First-principles data

- gas-phase ion-pair formation e⁻ + PCl2(SMe) → PCl2⁺ + SMe⁻ + e⁻: ωB97M-V//ωB97X-D3(BJ) (remark: not checked against measurements) thermochemical threshold at 0 K 9.38 eV
- gas-phase ion-pair formation e⁻ + TiF4(OMe2) → TiF4⁻ + Me2O⁺ + e⁻: PBE0-D3(BJ)//ωB97X-D3(BJ) (remark: not checked against measurements) thermochemical threshold at 0 K 8.58 eV